According to r2SCAN meta-GGA, an interstitial S atom (S_{i}) in pentatitanium trisilicide (space group P63/mcm, no. 193) (most favorable position, S 6-fold coordinated by Ti) has a d_min(S-Ti) of 2.36 Å and a distance from S to the nearest ideal Ti lattice site of 2.26 Å.